tungsten (W) [Im-3m, cubic], step edge parallel to [010] between (100) terraces, unreconstructed, one layer high, from the vicinal (301) surface with terraces 4.7 Å wide, for the W atom with 8 neighbours within 3.28 Å by PBEsol => displacement Δz from the ideal bulk site along the outward normal of the vicinal surface -0.20 Å, average bond length change relative to bulk -3.0 %, occupied d-band center relative to the Fermi level -2.27 eV
quicklime (CaO) [Fm-3m, cubic], (100) surface, 16.8 Å slab, relaxed in the 1×1 cell, cut between atomic planes 2.40 Å apart, with Ca and O outermost on both sides, for the O atom 2.36 Å below the outermost atom by r2SCAN => out-of-plane displacement Δz from the bulk site (positive outward) 0.01 Å, lateral displacement relative to the bulk-terminated position 0.00 Å, QTAIM atomic charge -1.51 e, shortest O-Ca interatomic distance 2.357 Å
cadmium sulphide (CdS) [F-43m, cubic], (111) surface, 20.4 Å slab, relaxed in the 1×1 cell, cut between atomic planes 2.54 Å apart, with Cd outermost on one side and S on the other, on the side cut with Cd outermost, for the S atom 0.59 Å below the outermost atom by r2SCAN (remark: may depend on the slab's thickness) => out-of-plane displacement Δz from the bulk site (positive outward) 0.11 Å, lateral displacement relative to the bulk-terminated position 0.01 Å, QTAIM atomic charge -0.90 e, shortest S-Cd interatomic distance 2.47 Å
lithium tantalate (LiTaO3) [R3c, rhombohedral], (01-12) surface, LiNbO3-type structure, 18.7 Å slab, relaxed in the 1×1 cell, cut between atomic planes 1.03 Å apart, with Li outermost on one side and O on the other, on the side cut with Li outermost, for the O atom 1.61 Å below the outermost atom by r2SCAN (remark: may depend on the slab's thickness) => out-of-plane displacement Δz from the bulk site (positive outward) 0.09 Å, lateral displacement relative to the bulk-terminated position 0.04 Å, QTAIM atomic charge -1.32 e, shortest O-Ta interatomic distance 1.924 Å
nickel monoaluminide (NiAl) [Pm-3m, cubic], kink in a step parallel to the [1-11] direction on the (110) facet, unreconstructed, from the vicinal (6 5 -2) surface with kinks 8.3 Å apart and terraces 7.7 Å wide, the sort of kink that has 0.5 more Al atoms than the crystal and its terraces would have, for the Al atom with 7 neighbours within 2.98 Å by PBEsol => displacement Δz from the ideal bulk site along the outward normal of the vicinal surface -0.13 Å, average bond length change relative to bulk -1.7 %
silicon carbide (SiC) [P63mc, hexagonal], (01-12) surface, 4H polytype, 16.5 Å slab, relaxed in the 1×1 cell, a cut that shares one atomic plane's atoms between the two sides, with C outermost on both sides, on one of the slab's two faces, for the Si atom 1.05 Å below the outermost atom by r2SCAN (remark: may depend on the slab's thickness) => out-of-plane displacement Δz from the bulk site (positive outward) 0.01 Å, lateral displacement relative to the bulk-terminated position 0.17 Å, QTAIM atomic charge 2.70 e, shortest Si-C interatomic distance 1.858 Å, on-site magnetic moment m 0.00 μ_B
cobalt (Co) [P63/mmc, hexagonal], step kink (close-packed steps, A/B alternating) on the (0001) surface, unreconstructed, from the vicinal (-1 3 -2 18) surface with kinks 6.1 Å apart and terraces 7.7 Å wide, mean of the A and B steps, mean over the Co atoms with 11 neighbours within 2.92 Å by PBEsol => displacement Δz from the ideal bulk site along the outward normal of the vicinal surface 0.04 Å, average bond length change relative to bulk -0.2 %, occupied d-band center relative to the Fermi level -2.21 eV, on-site magnetic moment m 1.62 μ_B
rhodium metal (Rh) [Fm-3m, cubic], step edge parallel to [001] between (110) terraces, unreconstructed, one layer high, from the vicinal (210) surface with terraces 4.0 Å wide, for the Rh atom with 9 neighbours within 3.20 Å by PBEsol => displacement Δz from the ideal bulk site along the outward normal of the vicinal surface -0.05 Å, average bond length change relative to bulk -1.0 %, occupied d-band center relative to the Fermi level -2.66 eV